According to r2SCAN+rVV10, the reaction Ru(tmm)(CO)3 → Ru(tmm)(CO)2* + CO (Ru(tmm)(CO)3 = tricarbonyl(trimethylenemethane)ruthenium) on amorphous HfO2 with 6.7 F per nm² (1.19 nm² cell) (remark: this method missed its lab check on barriers; one patch of a glass that a learned potential made; the slab has a lower form) has a transition-state energy relative to the adsorbed state of 1.71 eV and an apparent barrier (transition state vs. separated reactants) of 0.63 eV.
According to RPBE//r2SCAN+rVV10, the reaction RuCpEt(CO)2 → RuC9H10O2* (in which its C bonds to the surface's N; RuCpEt(CO)2 = dicarbonyl(cyclopentadienyl)(ethyl)ruthenium) on clean TiN(100) (1.16 nm² supercell) (remark: not checked against measurements) has a reaction energy before product desorption, relative to the separated reactants of 1.14 eV.
At the ωB97M-V//r2SCAN+rVV10 level, the reaction [C6H5N]H* + Ru(EtCp)2 → [C6H5N]Ru(EtCp)* + EtCpH (Ru(EtCp)2 = bis(ethylcyclopentadienyl)ruthenium) at a full inhibitor layer of aniline (bound by aniline → C6H6N* + H*; 1.4 per nm²) on dehydrated amorphous SiO$_2$ with 1.4 free OH groups per nm² and strained, exposed Si atoms (1.45 nm² supercell) (remark: not checked against measurements; one patch of a glass that a learned potential made; the slab has a lower form) shows an apparent barrier (transition state vs. separated reactants) of 2.19 eV, a transition-state energy relative to the adsorbed state of 3.27 eV, a reaction energy before product desorption, relative to the separated reactants of 1.11 eV and a reaction energy between isolated reactants and isolated products of 2.06 eV.
According to transition-state theory on rev-vdW-DF2//r2SCAN+rVV10, the reaction Ru(tmm)(CO)3 → Ru(tmm)(CO)2* + CO* (Ru(tmm)(CO)3 = tricarbonyl(trimethylenemethane)ruthenium) at a full inhibitor layer of (tert-butyl)(dimethylamino)dimethylsilane (bound by SiMe2(tBu)(NMe2) → SiC8H20N* + ½ H2; 1.9 per nm²), less one molecule per cell, on bare Ru(0001) (1.57 nm² cell, gas at 10 Pa) (remark: not checked against measurements; an unconfirmed saddle; with estimated vibrations) has a log10 of the site-normalized net reaction rate in s⁻¹ at 150 °C, with competing channels neglected of 4.2, a log10 of the site-normalized net reaction rate in s⁻¹ at 250 °C, with competing channels neglected of 4.2 and a log10 of the site-normalized net reaction rate in s⁻¹ at 350 °C, with competing channels neglected of 4.1.